Relaxed structures from a DFT study of a Si vacancy near the interface of Si3N4 on Si(001)

They can include metastable forms and reference structures, such as a clean host or a free molecule. Learned potentials proposed many of the starting structures, and made any amorphous part.

A periodic cell (H18N72Si162), relaxed in r2SCAN:
252
Lattice="11.5491 0 0 0 11.5491 0 0.5542 0.4135 28.1478" pbc="T T T"
N 6.861 3.528 0.025
Si 6.572 8.942 0.028
N 11.403 5.024 0.078
N 6.565 10.63 0.116
H 0.098 5.993 0.249
N 4.038 3.952 0.448
N 4.162 0.211 0.56
Si 9.723 0.456 0.784
Si 9.739 8.468 0.941
Si 9.926 4.552 0.973
Si 2.48 3.47 1.133
Si 5.638 3.803 1.209
Si 2.55 11.522 1.229
Si 2.82 7.723 1.344
Si 5.65 11.408 1.406
Si 5.221 7.831 1.548
Si 9.966 2.365 2.223
Si 2.127 5.664 2.365
Si 9.776 6.385 2.376
Si 5.886 5.805 2.524
Si 9.644 10.193 2.476
Si 5.985 1.919 2.581
Si 2.167 9.64 2.587
Si 2.269 1.814 2.702
Si 5.722 9.674 2.935
Si 8.029 2.162 3.741
Si 0.18 6.049 3.725
Si 0.2 2.146 3.802
Si 7.878 6.048 3.789
Si 0.099 9.87 3.788
Si 3.969 5.77 3.914
Si 7.834 9.838 3.961
Si 4.142 1.935 4.071
Si 3.846 9.729 4.235
Si 0.176 4.103 5.144
Si 0.159 0.217 5.211
Si 7.891 0.262 5.241
Si 7.927 4.078 5.151
Si 0.154 7.913 5.181
Si 4.048 3.93 5.339
Si 7.848 7.88 5.273
Si 3.945 7.697 5.354
Si 4 0.12 5.508
Si 9.803 0.17 6.627
Si 2.057 4.029 6.604
Si 6.02 4.038 6.615
Si 9.821 4.053 6.566
Si 5.926 7.833 6.648
Si 9.794 7.843 6.609
Si 2.006 0.194 6.71
Si 6.007 0.182 6.706
Si 2.011 7.836 6.655
Si 2.031 2.14 8.018
Si 5.973 2.136 8.02
Si 9.806 2.134 7.958
Si 2.04 5.926 8.02
Si 5.964 5.937 8.041
Si 9.793 5.931 8.018
Si 2.051 9.765 8.01
Si 5.957 9.761 8.015
Si 9.791 9.765 7.996
Si 3.997 2.139 9.332
Si 3.999 9.777 9.347
Si 7.904 2.128 9.365
Si 11.683 2.131 9.393
Si 7.875 5.938 9.436
Si 11.7 5.921 9.421
Si 3.989 5.955 9.364
Si 7.866 9.744 9.391
Si 11.703 9.743 9.4
Si 3.993 0.179 10.651
Si 7.88 0.176 10.678
Si 11.709 0.166 10.69
Si 3.974 4.04 10.736
Si 7.846 4.002 10.812
Si 11.704 4.023 10.811
Si 11.718 7.83 10.818
Si 3.99 7.868 10.765
Si 7.874 7.861 10.838
Si 2.089 0.192 12.036
Si 5.921 0.191 11.986
Si 9.796 11.683 12.043
Si 5.851 3.963 12.143
Si 2.103 4.031 12.175
Si 9.785 4.047 12.169
Si 5.89 7.817 12.168
Si 2.099 7.866 12.212
Si 9.816 7.887 12.223
Si 9.753 2.034 13.383
Si 5.985 9.86 13.361
Si 5.714 1.989 13.486
Si 2.094 2.055 13.478
Si 2.075 9.893 13.471
Si 5.859 5.845 13.563
Si 2.14 5.918 13.623
Si 9.773 5.954 13.596
Si 9.908 9.878 13.552
Si 7.753 1.991 14.587
Si 11.682 2.121 14.728
Si 7.888 9.75 14.738
Si 4.065 9.939 14.7
Si 7.784 5.837 14.92
Si 11.734 6.066 14.943
Si 11.832 10.107 15.03
Si 3.813 1.826 15.096
Si 4.034 5.747 15.114
Si 4.283 8.008 15.888
Si 7.72 11.708 15.994
Si 7.767 3.751 16.089
Si 11.595 3.996 16.053
Si 7.843 7.84 16.158
Si 0.357 8.079 16.224
Si 11.711 0.707 16.617
Si 3.905 3.646 16.635
Si 3.686 11.258 16.691
H 9.59 9.82 17.106
Si 2.527 8.563 17.216
Si 9.707 3.25 17.28
Si 9.816 8.341 17.279
Si 9.506 0.804 17.396
Si 5.998 8.436 17.486
Si 5.915 11.582 17.534
Si 1.625 3.337 17.633
Si 6.111 3.158 17.675
N 2.515 10.259 17.837
N 0.977 1.647 18.093
N 6.172 10.011 18.278
N 2.863 7.358 18.431
N 6.257 1.492 18.5
H 6.394 6.47 18.697
N 5.745 7.253 18.724
H 11.632 7.28 18.817
N 9.764 4.079 18.86
N 6.617 4.307 18.948
N 1.298 4.546 18.911
H 6.974 9.972 18.918
N 11.303 9.982 19.2
N 4.004 5.073 19.422
Si 4.232 6.788 19.36
Si 1.436 7.411 19.396
Si 1.5 10.274 19.412
Si 9.997 11.163 19.38
Si 10 8.71 19.569
Si 8.202 4.09 19.674
Si 11.304 4.262 19.729
Si 0.672 1.356 19.881
N 8.914 10.029 20.095
Si 6.432 1.69 20.239
Si 5.344 4.287 20.199
Si 2.434 4.956 20.223
N 1.825 8.871 20.29
N 10.674 0.761 20.39
N 1.783 11.651 20.487
N 7.832 2.636 20.613
N 0.466 2.895 20.568
H 10.045 1.505 20.683
N 5.11 2.698 20.715
N 1.739 6.445 20.726
H 4.083 10.252 20.791
N 9.402 7.748 20.939
H 6.207 8.703 20.945
N 8.398 5.065 21.091
N 4.182 7.191 21.123
N 10.98 5.052 21.259
Si 2.623 7.834 21.396
N 6.032 0.572 21.521
H 6.501 5.79 21.595
Si 8.435 9.196 21.551
N 5.758 5.105 21.664
Si 9.638 6.146 21.665
N 6.697 9.246 21.655
N 3.038 4.43 21.78
N 4.026 10.409 21.799
Si 11.266 3.453 21.993
Si 8.316 3.597 21.988
Si 2.676 11.507 22.073
Si 4.903 1.791 22.164
Si 4.263 5.743 22.18
N 3.187 1.591 22.333
Si 5.744 10.567 22.256
N 9.795 2.768 22.361
H 11.58 8.822 22.494
Si 2.516 3.123 22.793
H 11.007 11.599 22.765
N 11.315 7.983 22.997
N 2.401 8.141 22.99
N 0.835 3.025 23.171
N 8.993 9.531 23.203
N 9.317 6.413 23.403
N 8.012 3.805 23.698
N 2.087 10.874 23.672
N 8.236 0.941 23.846
N 5.452 2.027 23.816
Si 1.135 7.451 23.844
Si 9.839 8.079 23.81
N 10.897 11.536 23.779
Si 9.122 2.408 23.889
N 4.213 5.98 23.891
N 1.376 5.811 24.044
N 6.076 10.811 23.974
H 4.415 7.925 24.208
Si 2.674 9.293 24.208
Si 9.243 11.075 24.157
N 3.101 3.543 24.333
Si 6.602 0.872 24.43
H 0.597 5.316 24.467
Si 8.406 5.326 24.464
N 4.298 8.849 24.616
Si 2.83 5.216 24.717
Si 0.823 11.558 24.71
Si 12.004 2.754 24.804
N 7.053 6.3 24.864
Si 5.496 5.656 24.988
N 10.299 2.516 25.051
Si 4.472 2.804 25.052
N 1.432 8.463 25.235
Si 5.558 9.767 25.254
N 1.319 1.497 25.497
N 10.123 8.399 25.529
N 5.24 4.154 25.765
N 8.831 10.832 25.84
N 11.965 4.099 25.864
N 9.124 4.884 26.002
N 11.941 10.722 26.096
N 6.588 0.991 26.175
Si 10.327 3.73 26.227
Si 11.699 9.045 26.206
N 3.939 1.741 26.304
N 6.995 8.837 26.265
Si 8.841 9.219 26.336
Si 6.778 7.075 26.424
N 2.817 5.345 26.461
N 5.195 6.534 26.541
N 4.749 10.576 26.491
Si 2.316 1.723 26.92
H 4.014 10.044 26.938
Si 5.043 0.628 26.984
Si 4.446 5.076 27.048
Si 8.013 11.929 27.02
Si 1.422 4.582 27.136
H 10.297 3.258 27.611
Si 8.587 5.077 27.671
N 7.791 6.576 27.675
Si 12.013 11.081 27.782
N 9.041 1.326 27.891
N 2.062 3.189 27.919
N 8.857 8.993 28.045
N 11.616 9.257 27.979
N 2.047 11.891 27.979
H 7.755 2.974 28.125
H 8.387 7.304 28.06
H 2.986 8.311 28.061

A periodic cell (H18N72Si162), relaxed in r2SCAN:
252
Lattice="11.5491 0 0 0 11.5491 0 0.5542 0.4135 28.1478" pbc="T T T"
N 6.856 3.528 0.029
Si 6.557 8.945 0.029
N 11.399 5.022 0.086
N 6.553 10.634 0.116
H 0.096 5.991 0.249
N 4.032 3.939 0.455
N 4.155 0.223 0.566
Si 9.713 0.458 0.784
Si 9.92 4.557 0.975
Si 9.72 8.47 0.952
Si 2.476 3.459 1.136
Si 5.633 3.8 1.21
Si 2.546 11.52 1.231
Si 2.819 7.723 1.339
Si 5.644 11.413 1.405
Si 5.216 7.834 1.549
Si 9.966 2.367 2.217
Si 2.13 5.662 2.356
Si 9.774 6.39 2.375
Si 5.887 5.807 2.515
Si 9.639 10.201 2.478
Si 5.989 1.919 2.578
Si 2.17 9.639 2.584
Si 2.271 1.809 2.705
Si 5.722 9.679 2.931
Si 8.035 2.165 3.732
Si 0.186 6.057 3.711
Si 0.203 2.15 3.792
Si 7.879 6.051 3.781
Si 0.103 9.88 3.775
Si 3.973 5.774 3.904
Si 7.833 9.847 3.957
Si 4.149 1.937 4.065
Si 3.851 9.734 4.231
Si 0.19 4.109 5.124
Si 7.937 4.082 5.135
Si 0.171 0.224 5.2
Si 7.901 0.27 5.234
Si 0.173 7.924 5.159
Si 4.061 3.933 5.326
Si 3.961 7.701 5.343
Si 7.86 7.886 5.259
Si 4.013 0.125 5.503
Si 9.839 4.059 6.538
Si 9.818 0.181 6.612
Si 2.071 4.036 6.584
Si 6.036 4.042 6.597
Si 2.027 7.848 6.635
Si 5.945 7.838 6.635
Si 9.816 7.858 6.578
Si 2.019 0.204 6.698
Si 6.021 0.19 6.698
Si 9.828 2.148 7.937
Si 5.993 2.146 8.005
Si 2.049 2.152 8.002
Si 2.065 5.936 7.99
Si 5.994 5.94 8.02
Si 9.83 5.946 7.971
Si 2.073 9.774 7.993
Si 5.984 9.766 8.001
Si 9.82 9.774 7.972
Si 7.929 2.144 9.343
Si 4.018 2.155 9.314
Si 4.014 5.965 9.33
Si 4.025 9.784 9.327
Si 11.702 2.148 9.374
Si 7.928 5.948 9.384
Si 11.725 5.936 9.382
Si 7.901 9.751 9.366
Si 11.728 9.756 9.381
Si 4.019 0.191 10.622
Si 7.93 0.187 10.648
Si 11.733 0.182 10.667
Si 4.002 4.061 10.71
Si 4.017 7.869 10.736
Si 7.915 4.031 10.773
Si 11.731 4.051 10.777
Si 11.745 7.835 10.784
Si 7.928 7.854 10.791
Si 5.961 0.209 11.935
Si 2.118 0.212 12.007
Si 9.833 11.682 12.036
Si 2.12 4.071 12.141
Si 5.92 4.058 12.067
Si 5.944 7.802 12.103
Si 9.838 4.042 12.162
Si 2.121 7.869 12.178
Si 9.85 7.871 12.194
Si 5.894 2.086 13.342
Si 6.083 9.841 13.26
Si 9.88 2.026 13.391
Si 2.134 2.096 13.42
Si 2.073 9.897 13.421
Si 9.961 9.855 13.521
Si 2.144 5.942 13.615
Si 5.881 5.888 13.567
Si 9.792 5.946 13.58
Si 4.126 9.905 14.529
Si 7.862 2.019 14.559
Si 7.932 9.725 14.7
Si 11.793 2.046 14.799
Si 4.01 2.15 14.855
Si 7.809 5.85 14.916
Si 11.733 6.036 14.939
Si 0.307 10.052 15.026
Si 4.031 5.871 15.123
Si 7.897 11.707 15.924
Si 4.162 8.138 15.969
Si 4.264 11.691 16.001
Si 7.819 3.758 16.084
Si 11.625 3.961 16.056
Si 7.811 7.852 16.161
Si 11.866 8.025 16.234
Si 3.94 3.76 16.628
Si 0.342 0.572 16.708
H 9.591 9.803 17.131
Si 9.745 3.217 17.289
Si 9.776 8.318 17.31
Si 2.381 8.663 17.336
Si 9.631 0.756 17.391
Si 5.944 8.489 17.471
Si 6.088 11.653 17.46
Si 6.141 3.205 17.656
Si 1.632 3.31 17.657
N 2.065 10.185 18.032
N 1.023 1.643 18.151
N 6.147 10.086 18.21
N 6.294 1.527 18.468
N 2.804 7.392 18.487
N 5.683 7.335 18.736
H 6.411 6.632 18.828
N 9.772 4.051 18.869
N 6.631 4.321 18.949
N 1.308 4.513 18.928
H 11.604 7.214 18.855
H 6.871 10.025 18.939
N 4.008 5.081 19.418
Si 4.185 6.813 19.377
N 11.127 9.915 19.42
Si 1.383 7.373 19.475
Si 9.882 11.138 19.457
Si 9.848 8.703 19.616
Si 1.314 10.178 19.573
Si 8.208 4.077 19.682
Si 11.307 4.25 19.748
Si 0.637 1.336 19.928
N 8.724 10.029 20.121
Si 6.421 1.68 20.23
Si 5.347 4.288 20.189
Si 2.448 4.916 20.231
N 10.583 0.808 20.365
N 1.676 8.79 20.46
H 9.963 1.581 20.587
N 7.819 2.623 20.621
N 0.452 2.886 20.601
N 1.638 11.591 20.611
N 5.096 2.688 20.689
N 1.734 6.37 20.768
H 4.011 10.239 20.816
N 9.302 7.74 20.982
N 8.382 5.05 21.101
H 6.09 8.615 21.071
N 4.155 7.174 21.153
N 10.954 5.049 21.269
N 5.995 0.552 21.504
Si 2.578 7.768 21.466
H 6.503 5.771 21.605
Si 8.33 9.178 21.596
N 5.756 5.09 21.664
Si 9.605 6.137 21.685
N 6.601 9.197 21.735
N 3.057 4.389 21.787
N 3.97 10.402 21.824
Si 11.243 3.454 22.014
Si 8.291 3.588 22.003
Si 4.871 1.78 22.146
Si 2.617 11.488 22.112
Si 4.26 5.716 22.192
N 3.158 1.574 22.333
Si 5.68 10.56 22.274
N 9.773 2.773 22.383
H 11.574 8.762 22.452
Si 2.496 3.105 22.805
H 10.991 11.58 22.777
N 11.297 7.967 23.018
N 2.402 8.088 23.062
N 0.814 3.023 23.19
N 8.95 9.523 23.225
N 9.295 6.403 23.421
N 7.983 3.798 23.715
N 2.064 10.848 23.718
N 8.211 0.935 23.849
N 5.429 2.026 23.802
Si 9.816 8.075 23.818
N 10.872 11.524 23.79
Si 9.098 2.403 23.903
N 4.205 5.955 23.901
Si 1.105 7.431 23.888
N 6.034 10.819 23.986
N 1.352 5.79 24.067
H 4.406 7.922 24.231
Si 9.216 11.07 24.163
N 3.076 3.528 24.347
Si 2.651 9.268 24.252
Si 6.576 0.874 24.429
H 0.58 5.282 24.488
Si 8.387 5.318 24.477
Si 2.815 5.201 24.726
N 4.28 8.836 24.657
Si 0.794 11.541 24.731
Si 11.982 2.74 24.819
N 7.037 6.294 24.877
Si 4.456 2.794 25.05
Si 5.484 5.641 24.999
N 10.275 2.503 25.068
N 1.403 8.442 25.279
Si 5.539 9.768 25.269
N 1.294 1.482 25.512
N 10.099 8.393 25.541
N 5.229 4.138 25.773
N 8.809 10.831 25.847
N 11.945 4.081 25.884
N 9.111 4.879 26.012
N 11.904 10.714 26.116
N 6.571 0.999 26.176
Si 10.307 3.718 26.242
Si 11.669 9.036 26.23
N 3.921 1.731 26.303
N 6.977 8.834 26.275
Si 8.82 9.218 26.342
Si 6.761 7.07 26.433
N 2.806 5.331 26.47
N 4.741 10.574 26.514
N 5.182 6.52 26.555
Si 2.301 1.713 26.923
Si 5.031 0.63 26.989
H 4.008 10.043 26.965
Si 7.998 11.933 27.02
Si 1.411 4.57 27.145
Si 4.435 5.06 27.055
H 10.271 3.26 27.629
Si 8.578 5.08 27.677
N 7.78 6.578 27.684
Si 11.998 11.075 27.797
N 9.027 1.325 27.894
N 2.052 3.178 27.929
N 11.602 9.25 28.002
N 2.036 11.882 27.987
H 7.749 2.973 28.123
H 8.374 7.308 28.065
H 2.985 8.315 28.057
N 8.841 8.996 28.054

A periodic cell (H18N72Si162), relaxed in r2SCAN:
252
Lattice="11.5491 0 0 0 11.5491 0 0.5542 0.4135 28.1478" pbc="T T T"
N 6.87 3.537 0.028
Si 6.579 8.95 0.03
N 11.411 5.038 0.099
N 6.573 10.638 0.123
H 0.103 6.007 0.27
N 4.044 3.954 0.458
N 4.166 0.218 0.569
Si 9.729 0.462 0.79
Si 9.744 8.476 0.944
Si 9.927 4.563 0.978
Si 2.487 3.471 1.141
Si 5.646 3.803 1.21
Si 2.555 11.522 1.233
Si 2.823 7.719 1.335
Si 5.654 11.409 1.41
Si 5.224 7.831 1.542
Si 9.97 2.368 2.222
Si 2.129 5.661 2.359
Si 9.777 6.392 2.38
Si 5.888 5.805 2.519
Si 9.646 10.196 2.48
Si 5.991 1.915 2.578
Si 2.167 9.633 2.58
Si 2.271 1.81 2.703
Si 5.721 9.669 2.933
Si 8.035 2.151 3.734
Si 0.181 6.04 3.72
Si 0.201 2.136 3.799
Si 7.878 6.04 3.783
Si 0.1 9.86 3.783
Si 3.969 5.76 3.904
Si 7.834 9.828 3.955
Si 4.145 1.921 4.064
Si 3.843 9.717 4.228
Si 0.174 4.091 5.136
Si 7.926 4.065 5.136
Si 0.159 0.204 5.205
Si 7.89 0.249 5.232
Si 0.155 7.901 5.174
Si 4.043 3.914 5.323
Si 3.942 7.683 5.342
Si 7.846 7.868 5.263
Si 3.998 0.106 5.5
Si 9.801 0.151 6.616
Si 2.056 4.008 6.59
Si 6.016 4.012 6.59
Si 9.817 4.034 6.551
Si 2.011 7.817 6.645
Si 5.923 7.813 6.629
Si 9.791 7.824 6.596
Si 2.005 0.175 6.701
Si 6.005 0.161 6.693
Si 9.799 2.115 7.944
Si 2.028 2.121 8.006
Si 5.965 2.115 7.999
Si 2.038 5.901 8.002
Si 5.954 5.907 8.005
Si 9.784 5.909 7.999
Si 2.051 9.743 7.999
Si 5.953 9.736 7.996
Si 9.785 9.744 7.982
Si 3.995 2.113 9.318
Si 7.892 2.104 9.345
Si 3.992 5.92 9.336
Si 4.001 9.746 9.332
Si 11.676 2.108 9.375
Si 7.854 5.901 9.399
Si 11.695 5.889 9.393
Si 7.856 9.715 9.373
Si 11.698 9.713 9.38
Si 3.998 11.699 10.631
Si 3.978 4.014 10.718
Si 3.995 7.824 10.735
Si 7.854 11.7 10.653
Si 11.702 11.686 10.662
Si 7.824 3.976 10.789
Si 11.701 3.998 10.792
Si 7.837 7.813 10.796
Si 11.71 7.792 10.787
Si 9.779 11.649 11.998
Si 2.087 11.707 11.998
Si 5.911 11.722 11.989
Si 5.846 3.939 12.141
Si 2.106 4.005 12.149
Si 9.768 4.027 12.131
Si 2.103 7.799 12.165
Si 5.878 7.788 12.161
Si 9.778 7.789 12.151
Si 9.712 2.009 13.326
Si 2.122 2.022 13.431
Si 2.092 9.826 13.388
Si 5.94 9.836 13.357
Si 9.787 9.779 13.426
Si 5.696 1.972 13.496
Si 5.862 5.822 13.562
Si 2.143 5.877 13.613
Si 9.766 5.903 13.59
Si 7.747 1.971 14.585
Si 11.688 2.088 14.622
Si 7.843 9.717 14.735
Si 4.025 9.926 14.71
Si 11.746 9.809 14.792
Si 7.786 5.801 14.927
Si 11.733 5.949 14.938
Si 3.793 1.836 15.113
Si 4.039 5.729 15.107
Si 4.268 7.993 15.885
Si 11.375 0.269 15.993
Si 7.699 11.685 15.992
Si 7.807 3.716 16.105
Si 11.667 3.881 16.082
Si 7.836 7.813 16.163
Si 0.344 7.96 16.228
Si 3.91 3.676 16.645
Si 3.641 11.276 16.697
H 9.632 9.787 17.054
Si 2.52 8.561 17.221
Si 9.765 3.206 17.287
Si 9.813 8.313 17.287
Si 9.554 0.762 17.353
Si 5.987 8.427 17.481
Si 5.892 11.583 17.539
Si 6.121 3.159 17.674
Si 1.693 3.339 17.738
N 2.488 10.264 17.821
N 1.284 1.792 18.326
N 6.154 10.005 18.269
N 2.857 7.373 18.447
N 6.261 1.488 18.506
H 6.379 6.459 18.685
N 5.739 7.25 18.722
N 9.79 4.039 18.87
N 6.623 4.308 18.948
N 1.289 4.647 18.923
H 11.638 7.325 18.858
H 6.943 9.969 18.924
N 11.332 9.987 19.211
N 4 5.087 19.445
Si 4.229 6.799 19.376
Si 1.445 7.427 19.437
Si 1.516 10.306 19.442
Si 10.075 11.197 19.39
Si 10.017 8.747 19.573
Si 8.216 4.089 19.67
Si 11.33 4.287 19.756
Si 0.798 1.454 19.924
N 8.957 10.089 20.106
Si 6.434 1.7 20.249
Si 5.347 4.299 20.205
N 10.747 0.851 20.326
Si 2.423 4.98 20.256
N 1.858 8.896 20.306
H 10.106 1.576 20.636
N 7.836 2.645 20.621
N 1.794 11.646 20.559
N 5.112 2.709 20.722
N 0.523 2.977 20.656
N 1.756 6.479 20.775
H 4.087 10.261 20.829
N 9.404 7.787 20.936
H 6.22 8.708 20.973
N 8.399 5.084 21.078
N 4.203 7.211 21.139
N 10.972 5.105 21.274
Si 2.65 7.867 21.422
N 6.034 0.59 21.536
Si 8.455 9.24 21.55
H 6.509 5.802 21.595
N 5.769 5.114 21.672
Si 9.627 6.179 21.66
N 6.719 9.279 21.654
N 3.048 4.45 21.806
N 4.042 10.416 21.838
Si 11.271 3.519 22.039
Si 8.319 3.622 21.989
Si 2.689 11.515 22.108
Si 4.904 1.809 22.177
Si 4.274 5.755 22.193
Si 5.758 10.586 22.272
N 3.19 1.609 22.36
N 9.802 2.804 22.371
H 11.596 8.843 22.503
Si 2.514 3.144 22.814
H 11.026 11.634 22.777
N 11.326 8.007 23.01
N 2.417 8.164 23.016
N 0.836 3.069 23.216
N 9.008 9.564 23.206
N 9.306 6.448 23.399
N 8.011 3.835 23.701
N 2.106 10.889 23.712
N 5.46 2.045 23.829
Si 9.846 8.105 23.811
N 10.91 11.566 23.79
N 8.244 0.966 23.855
Si 9.124 2.438 23.895
N 4.222 5.995 23.906
Si 1.145 7.47 23.857
N 6.091 10.826 23.989
N 1.381 5.831 24.066
H 4.429 7.94 24.221
Si 2.687 9.308 24.24
Si 9.255 11.103 24.164
Si 6.611 0.89 24.44
N 3.108 3.561 24.353
H 0.604 5.338 24.495
Si 8.407 5.356 24.465
N 4.311 8.858 24.643
Si 2.837 5.232 24.732
Si 0.832 11.575 24.729
Si 12.001 2.771 24.834
N 7.054 6.323 24.876
Si 5.5 5.67 25.002
N 10.294 2.538 25.066
Si 4.479 2.82 25.064
N 1.44 8.475 25.256
Si 5.57 9.782 25.267
N 1.317 1.513 25.52
N 10.127 8.414 25.533
N 5.25 4.168 25.78
N 8.837 10.849 25.845
N 11.961 4.117 25.892
N 9.126 4.914 26.004
N 11.935 10.735 26.107
N 6.594 1.008 26.186
Si 10.321 3.754 26.238
Si 11.702 9.057 26.215
N 3.944 1.756 26.317
N 7.002 8.852 26.276
Si 8.848 9.235 26.34
Si 6.781 7.09 26.436
N 2.823 5.358 26.478
N 4.758 10.592 26.501
N 5.2 6.547 26.56
Si 2.321 1.736 26.932
H 4.024 10.058 26.948
Si 5.048 0.643 26.992
Si 8.018 11.941 27.027
Si 4.452 5.087 27.061
Si 1.428 4.596 27.154
H 10.27 3.275 27.619
Si 8.59 5.094 27.675
N 7.792 6.591 27.691
Si 12.017 11.09 27.791
N 9.045 1.334 27.902
N 2.065 3.199 27.933
N 8.865 9.004 28.049
N 11.623 9.264 27.99
N 2.052 11.898 27.986
H 7.768 2.983 28.123
H 8.397 7.317 28.065
H 2.988 8.306 28.053
